First-principles data

NH2- and H-passivated Si(100)-2×1 (one of each per dimer, NH2 lining one side of the row and H the other), surface N atom (bonded to 2 H and Si, and to Zr of the adsorbate; 0.1 Å below the adsorbate-free surface's top heavy atom) beside intact adsorbed Zr(NMe2)4, coverage 0.85 per nm² by HSE06 ΔSCF on r²SCAN+rVV10 geometries (remark: its lab check passed, but had no case like this) -> N 1s BE (vs. E_vac of the adsorbate-free surface, one-point calibration to experiment) 402.81 eV
wurtzite GaN (space group P63mc), Li on Ga's site next to Sn on Ga's site, charge -1, Cs symmetry, local vibrational mode: the 2nd highest of 9, mostly of atoms other than the defect's Li by RPBE at r²SCAN's lattice (remark: may lie within the host's longitudinal optical band) -> mode frequency (harmonic) 739 1/cm